{"formula": "bare Ru(0001)", "case": "reaction [C8H17S]* + HfCp(NMe2)3 → NMe2* + [C8H17S]Hf(C5H5)(NMe2)2 (HfCp(NMe2)3 = (cyclopentadienyl)tris(dimethylamido)hafnium) at a full inhibitor layer of 1-octanethiol (bound by OctSH → C8H17S* + ½ H2; 5.7 per nm²), less one molecule per cell,, 1.57 nm² cell", "xc": "r²SCAN+rVV10", "remark": "not checked against measurements; from a constrained structure, not a true saddle; the reference layer relaxed to a lower form", "transition-state energy (relative to the separated reactants) [eV]": 4.99, "activation barrier (from the adsorbed state) [eV]": 5.59}
{"formula": "amorphous HfO2 surface with an OH density of 6.7 nm⁻²", "case": "reaction [C7H5O2]* + HfCl4 → Cl* + [C7H5O2]HfCl3* at a full inhibitor layer of benzoic acid (bound by PhCOOH + OH* → C7H5O2* + H2O; 5.0 per nm²), less one molecule per cell,, in-plane cell area 1.19 nm²", "xc": "r²SCAN+rVV10", "remark": "not checked against measurements; an unconfirmed saddle; one patch of a glass that a learned potential made", "transition-state energy (relative to the separated reactants) [eV]": -0.06, "activation barrier (from the adsorbed state) [eV]": 0.46}
{"formula": "clean (110) surface of tungsten", "case": "reaction Hf(MeCp)2Me2 → C14H19Hf* + H* (by C-H scission; Hf(MeCp)2Me2 = dimethylbis(methylcyclopentadienyl)hafnium) at a full inhibitor layer of bis(dimethylamino)dimethylsilane (bound by SiMe2(NMe2)2 → SiC4H12N* + C2H6N*; 1.3 per nm²), in-plane cell area 1.48 nm²", "xc": "rev-vdW-DF2//r²SCAN+rVV10", "remark": "not checked against measurements; the inhibitors move aside, over an unknown barrier", "transition-state energy (relative to the separated reactants) [eV]": 1.09, "activation barrier (from the adsorbed state) [eV]": 1.67, "shift of the transition-state energy by the inhibitor (inhibited less uninhibited surface, each at its best site) [eV]": 3.16, "reaction energy (from the separated reactants to the adsorbed products) [eV]": 0.35}
{"formula": "amorphous SiO2 surface with an OH density of 4.1 nm⁻²", "case": "reaction O-[C3H9Si]* + LaCp3 → O-La(C5H5)2* + [C3H9Si]C5H5 (LaCp3 = tris(cyclopentadienyl)lanthanum) at a full inhibitor layer of (dimethylamino)trimethylsilane (bound by SiMe3(NMe2) + H* → SiC3H9* + C2H7N; 2.8 per nm²), less one molecule per cell,, in-plane cell area 1.45 nm²", "xc": "optB88-vdW//r²SCAN+rVV10", "remark": "not checked against measurements; one patch of a glass that a learned potential made; the slab has a lower form", "transition-state energy (relative to the separated reactants) [eV]": 1.82, "activation barrier (from the adsorbed state) [eV]": 3.10, "reaction energy (from the separated reactants to the adsorbed products) [eV]": 0.42, "reaction energy (from the separated reactants to the separated products) [eV]": 0.45}
{"formula": "clean (111) surface of iridium", "case": "reaction Ru(EtCp)2 → Ru(EtCp)* + EtCp* (Ru(EtCp)2 = bis(ethylcyclopentadienyl)ruthenium) at a full inhibitor layer of (dimethylamino)trimethylsilane (bound by SiMe3(NMe2) → SiC5H14N* + ½ H2; 1.9 per nm²), less one molecule per cell,, in-plane cell area 1.59 nm²", "xc": "r²SCAN+rVV10", "remark": "not checked against measurements; from a constrained structure, not a true saddle", "transition-state energy (relative to the separated reactants) [eV]": -1.19, "activation barrier (from the adsorbed state) [eV]": 0.14, "shift of the transition-state energy by the inhibitor (inhibited less uninhibited surface, each at its best site) [eV]": 1.21}
{"formula": "clean (111) surface of copper", "case": "reaction HfCp(OMe)3 → Hf(C5H5)(OMe)2* + OMe* (HfCp(OMe)3 = (cyclopentadienyl)trimethoxohafnium) at a full inhibitor layer of butanethiol (bound by BuSH → C4H9S* + ½ H2; 6.1 per nm²), in-plane cell area 1.48 nm²", "xc": "optB88-vdW//r²SCAN+rVV10", "remark": "not checked against measurements; a surface atom is drawn up, over an unknown barrier; from a constrained structure, not a true saddle", "transition-state energy (relative to the separated reactants) [eV]": 3.14, "activation barrier (from the adsorbed state) [eV]": 3.76, "shift of the transition-state energy by the inhibitor (inhibited less uninhibited surface, each at its best site) [eV]": 3.51}
{"formula": "clean (110) surface of molybdenum", "case": "reaction MoCl5 → MoCl5* (between the inhibitors) at a full inhibitor layer of hexanethiol (bound by HexSH → C6H13S* + ½ H2; 5.9 per nm²), less one molecule per cell,, in-plane cell area 1.54 nm²", "xc": "rev-vdW-DF2//r²SCAN+rVV10", "remark": "not checked against measurements; the inhibitors move aside, over an unknown barrier; the reference layer relaxed to a lower form; the top may be a constrained point on the way into the layer", "transition-state energy (relative to the separated reactants) [eV]": -0.69}
{"formula": "bare TiN(100) surface", "case": "reaction Ru(tmm)(CO)3 → Ru(tmm)(CO)2* + CO* (Ru(tmm)(CO)3 = tricarbonyl(trimethylenemethane)ruthenium) at a full inhibitor layer of butanoic acid (bound by nPrCOOH → C4H7O2* + ½ H2; 5.6 per nm²), in-plane cell area 1.78 nm²", "xc": "optB88-vdW//r²SCAN+rVV10", "remark": "not checked against measurements; from a constrained structure, not a true saddle", "transition-state energy (relative to the separated reactants) [eV]": 4.25, "shift of the transition-state energy by the inhibitor (inhibited less uninhibited surface, each at its best site) [eV]": 4.83}
{"formula": "Mo native oxide, modeled as a-MoO3 with 4.1 OH/nm²", "case": "reaction Ru(tmm)(CO)3 → Ru(tmm)(CO)2* + CO (Ru(tmm)(CO)3 = tricarbonyl(trimethylenemethane)ruthenium) at a full inhibitor layer of pyridine (bound by pyridine → C5H4N* + H*; 2.0 per nm²), less one molecule per cell,, in-plane cell area 1.46 nm²", "xc": "r²SCAN+rVV10", "remark": "not checked against measurements; from a constrained structure, not a true saddle; one patch of a glass that a learned potential made", "transition-state energy (relative to the separated reactants) [eV]": 1.05, "activation barrier (from the adsorbed state) [eV]": 1.85, "shift of the transition-state energy by the inhibitor (inhibited less uninhibited surface, each at its best site) [eV]": 0.26}